DFT results

In2Al4N3As3 (P3m1) / DFT (PBEsol) / elastic Debye temperature: 355.5 K
Ni4Mg3In5 (P-43m, no. 215), on the lattice of Pt4Mg3In5 / PET-OMat-S (machine-learned potential) / lowest optical phonon at the zone centre (negative if imaginary): 64.39 cm⁻¹